DFT results

With DFT-LDA, we obtain for Zn3Ga2O6 [R3m] (remark: doubtful: it includes the strain energy of another functional's geometry) a formation energy of -1.81 eV/atom.